| Crystal | Symmetry | Functional | Direct absorption onset at α = 1 μm⁻¹ [eV] | Calculated onset–gap separation (E_onset − E_gap) [eV] | Direct absorption onset at α = 10 μm⁻¹ [eV] | Linear absorption coefficient (direct transitions, 589 nm) [per μm] | η_max of an ideal 0.5 μm thick solar cell (direct transitions only) [%] |
|---|---|---|---|---|---|---|---|
| orthorhombic C2H3N | Cmc2_1, orthorhombic | r²SCAN+rVV10 shifted to the HSE06 gap | 8.18 | 0.28 | 8.23 | 0.00 | 0.0 |
| rhombohedral KNa4Cl5 (potassium sodium chloride) | R-3m, rhombohedral | r²SCAN shifted to the HSE06 gap | 6.48 | 0.03 | 7.16 | 0.00 | 0.0 |
| monoclinic Li3Mg(CO3)(PO4) | P2_1, monoclinic | r²SCAN shifted to the HSE06 gap | 7.66 | 0.17 | 8.08 | 0.00 | 0.0 |
| Li7(NH)3(NH2) | Pna21 | r²SCAN shifted to the HSE06 gap | 3.92 | 0.09 | 4.94 | 0.00 | 0.1 |
| monoclinic C6H14O | C2/m, monoclinic | r²SCAN+rVV10 shifted to the HSE06 gap | 7.34 | 0.53 | 8.71 | 0.00 | 0.0 |
| FrLiI2 | P4/nmm | r²SCAN+rVV10 shifted to the HSE06 gap | 4.82 | 0.41 | 5.54 | 0.00 | 0.0 |
| C14S4F8 | P21/c | r²SCAN+rVV10 shifted to the HSE06 gap | 3.51 | 0.32 | 3.88 | 0.00 | 0.9 |
| Cs3AuS2 | R-3c | r²SCAN+rVV10 shifted to the HSE06 gap | 3.62 | 0.41 | 3.90 | 0.00 | 0.9 |